How well do first-principles methods describe Hf2TlC MAX phase?

Density. Calculations give 13.41 g/cm³ with r²SCAN. Experiment gives 13.65 g/cm³ (M2AX (211 MAX phase), theoretical density from lattice parameters).

Lattice constant c. Calculations give 14.74 Å with r²SCAN. Measurements give 14.62 Å (MAX phase) and 14.63 Å (Cr2AlC type (H-phase)).

Lattice constant a. Calculations give 3.329 Å with r²SCAN. Measurements give 3.32 Å (MAX phase).